Simulation summary

## Co substituting for Al at the Σ5 (310)[001] symmetric tilt grain boundary in CsCl-type NiAl, substituting on the most open Al site, one solute atom per 0.78 nm²
r2SCAN results
remark: not checked against measurements
segregation energy from a substitutional site in bulk NiAl (negative if bound): 0.05 eV